{"compound": "Ge dangling bond bonded to two Si atoms and one Ge atom near the interface between SiO2 and fully relaxed Si0.5Ge0.5(001)", "system": "0.9 Å into the Si0.5Ge0.5 from interface 1, total charge 0, reaction: Ge-H → bare Ge + H in a nearby bond", "method": "HSE06", "remark": "one path at one site in one model; the products have a lower arrangement; this method missed its lab check", "back-reaction barrier, E_b,rev [eV]": 0.32, "energy of reaction (final minus initial state) [eV]": 1.87}
{"compound": "HfO2 (hafnium(IV) oxide)", "space_group": "#29", "system": "polar orthorhombic cell, lattice parameters b < c < a, [010] uniaxial tension, remaining stresses fully relaxed", "method": "r2SCAN", "transverse strain ε_⊥ orthogonal to [100] and the load under an applied tensile strain of 15% [%]": -3.0, "transverse strain ε_⊥ orthogonal to [100] and the load under an applied tensile strain of 16.2% [%]": -3.1, "transverse strain ε_⊥ orthogonal to [100] and the load under an applied tensile strain of 17.5% [%]": -3.0}